formula; case; method; remark; theoretical post-step slab gap (thin slab, incl. surface states, free of gaseous products) [eV]; highest occupied energy level of the slab relative to vacuum after the reaction step and removal of any gaseous product [eV]; position of the slab's lowest empty electronic level after the step and loss of any gaseous product (vacuum level set to zero) [eV]
a-Si2N2O with coverages of 1.7 nm⁻² for NH2, 3.4 nm⁻² for OH and 3.4 nm⁻² for NH; etch step (*N)(*O)2Si(NH2) + HF(g) + NH3(g) → (*N)(*O)SiF(NH2) + *OH + NH3(g) (HF breaking the Si-O back bond, with NH3 as the proton's relay), at the Si that starts bonded to O at 1.63, O at 1.64, N at 1.71 and N at 1.72 Å, whose 1.63 Å bond breaks, 1.18 nm² cell; HSE06-D3(BJ)//r2SCAN+rVV10; "its edge-sharing tetrahedra may be unusually reactive; one patch of a glass that a learned potential made; one site of one small amorphous model; the surface is metastable, as it has a lower form"; 5.30; -6.47; -1.17